Calculated properties

r²SCAN predicts that Zr on Al's site next to interstitial H in wurtzite AlN (P63mc) (charge 0, Cs symmetry) has a mean H–Al distance (defect H to 2 Al neighbours) of 1.808 angstrom and a total spin magnetic moment of 0 μ_B.
PBEsol at r2SCAN's lattice predicts that a Hf–H defect pair (Hf<sub>Al</sub>–H<sub>i</sub>) in theta-alumina (q = -1, point group Cs) has an average H–Al bond length (2 bonds of the defect H, 100-site supercell, single k-point) of 1.775 angstrom.